DFT results

ordered WSe0.5Te1.5 [Pm], -1.5% uniaxial strain parallel to [010] by r²SCAN+D3(BJ) => electronic DOS in a window of about ±0.4 eV centered on the Fermi energy 0.216 states/eV per atom, energy relative to the unstrained structure 2.346 meV per atom, uniaxial stress (tension positive) -1.909 GPa
ZnMnS2 [Cm], biaxial ε_∥ = +0.5%, (001) plane by r²SCAN+rVV10 => magnetic moment per atom 0.00 μB per atom